DFT results

formula & symmetry & system & functional & single-axis r.m.s. atomic displacement √⟨u²⟩ of K at T = 298 K (r2SCAN meta-GGA) [Å] \\
\hline
KCdAs & P63/mmc & element: K & r2SCAN, harmonic & 0.152 \\